formula & space group & system & expt. & method & theoretical band gap E_g [eV] \\
\hline
Ca2O2Cl3 & C2/m & -3% uniaxial strain along [100] & - & hybrid DFT (HSE06) & 0.00 \\
trigonal Ti3WC2As2 & P3m1 & - & - & HSEsol+SOC & 0.00 \\
NaCuHgSnSSe3 & P1 & - & - & hybrid DFT (HSE06) & 0.88 \\
1T-VSe2 & P-3m1 & - & - & HSE12s & 0.00 \\
trigonal Al3N2As & P3m1 & - & - & hybrid DFT (HSE06) & 0.00 \\
zinc-blende SiGe & F-43m & +1.2% shear strain between [001] and [110] & Si0.5Ge0.5 (alloy, amorphous): optical gap 1.43 eV (film, hydrogenated a-Si,Ge:H, about 50 at.% Ge, magnetron sputtered, Tauc plot) & AM05 & 0.46 \\
monoclinic Ge3SSeTe & Cm & - & - & hybrid DFT (HSE06) & 0.80 \\
4H-SiC & P63mc & -1.5% isotropic strain within the (11-20) plane & unstrained SiC (4H, P63mc): band gap 3.2 eV (300 K) & hybrid DFT (HSE06) & 3.04 \\
trigonal HfTaNb & P3m1 & - & - & DFT (r2SCAN) & 0.00 \\
monoclinic CdY4Se7 & Cm & - & - & GW (G₀W₀@PBEsol) & 1.52 \\
rhombohedral Sn2Ge5Si & R3m & - & - & DFT (r2SCAN) & 0.00 \\
trigonal SrMgCu2Zn2 & P-3m1 & - & - & HSE03 & 0.00 \\
AuCd-type NbPt & - & - & NbPt (phase not stated): band gap 0 eV (a metal, no gap) & LDA (VWN) & 0.00 \\
alpha-Bi2O3 & - & +1.6% isotropic strain within the (001) plane & unstrained Bi2O3 (α, monoclinic, P21/c): band gap 2.8 eV & hybrid DFT (HSE06) & 3.39 \\
Ti2AlN & P63/mmc & -0.5% biaxial strain in the (0001) plane & unstrained Ti2AlN (MAX phase, P63/mmc): band gap 0 eV (a metal, no gap) & hybrid DFT (HSE06) & 0.00 \\
rocksalt PbS & - & -1% isotropic strain within the (111) plane & unstrained PbS (Fm-3m): band gap 0.4 eV (298 K) & mTASK & 1.25 \\
ScAl2N3 & P-6m2 & -1.5% uniaxial strain along [1-100] & - & DSH & 4.07 \\
tetragonal Y3O4Br & P4/mmm & - & - & DD-r²SCANH & 3.94 \\
rhombohedral BaIrNiAu & R3m & keeping the BaIrNiCu lattice & - & hybrid DFT (HSE06) & 0.00 \\
omega-Fe & - & - & Fe (phase not stated): band gap 0 eV (a metal, no gap) & revTPSS & 0.00 \\
cubic Be3ZnSe4 & P-43m & - & - & mTASK & 4.43 \\
PdNi2AgSn2 & Cmmm & +1.6% biaxial strain in the (100) plane & - & HSE12s & 0.00 \\
orthorhombic InGa3PSb3 & Amm2 & - & - & TASK & 0.00 \\
orthorhombic Sc2AlN3 & Immm & under an applied pressure of 10 GPa & - & hybrid DFT (HSE06) & 1.48 \\
orthorhombic AgGaSTe & I212121 & - & - & DFT (r2SCAN) & 1.04 \\
tetragonal SmIr2Sn2 & I4/mmm & - & - & HSEsol & 0.00 \\
cubic Y4O & Pm-3m & - & - & vdW-DF3-opt2 & 0.00 \\
Cd4SSeTe2 & P3m1 & - & - & MVS & 1.38 \\
trigonal VWSe2Te2 & P3m1 & - & - & HISS & 0.00 \\
rhombohedral LaAuO2 & R-3m & under an applied pressure of 12 GPa & - & vdW-DF-C09 & 2.51 \\
rhombohedral Nb2CSe2 & R-3m & - & - & HSE12s & 0.00 \\
tetragonal Sn3Ge2Pb & I-4m2 & - & - & hybrid DFT (HSE06) & 0.00 \\